Within HSE, Fe2TaNbO8 (Imm2) (remark: not the ground state) is found to have a calculated E_gap of 2.96 eV.

Within GGA-PBEsol, InCu4 (#187) is found to have a mean atomic volume of 13.7 Å^3/atom.